First-principles data

formula & space group & case & functional & result \\
\hline
Sr2Mn2OTe2F2 & I4/mmm & -0.5% uniaxial strain along [110] & PBEsol+DMFT & maximum long-time d-shell magnetic moment in the paramagnetic phase 4.788 Bohr magnetons; maximum equal-time d-shell moment 4.810 Bohr magnetons \\
Ni2 Re1 & Cmcm & - & LDA & electronic DOS in a window of about ±0.2 eV centered on the Fermi energy 0.733 states/eV per atom \\
Al2 Ga1 N4 Y1 & Pm & - & HSE06 & density 4.501 g cm⁻³; mean nearest-neighbour distance 1.927 angstrom; lattice parameter a 5.248 angstrom; unit-cell parameter b 3.284 angstrom; c 5.751 angstrom; angle β between the conventional lattice vectors a and c 90.68 ° \\
germanium(II) telluride & R-3m & - & MVS & electronic DOS in a window of about ±0.2 eV centered on the Fermi energy 0.051 states/eV per atom \\
AgGa3As2Te2 & P-4m2 & on the lattice of AgAl3As2Te2 & PBEsol & lowest ω_opt(Γ) (< 0 if imaginary) 28.42 cm⁻¹ \\
Br3 Ca3 Sb1 & Pm-3m & - & HSE06 & calculated Eg 2.50 eV \\
Al2 In4 N5 P1 & P3m1 & - & r²SCAN+SOC & calculated Eg 0.00 eV \\
Ba4Tl3InBi4 & Cm & - & PBEsol & density 7.569 g cm⁻³; mean nearest-neighbour distance 3.232 angstrom; lattice parameter a 23.88 angstrom; unit-cell parameter b 4.899 angstrom; c 8.479 angstrom; angle β between the conventional lattice vectors a and c 110.8 ° \\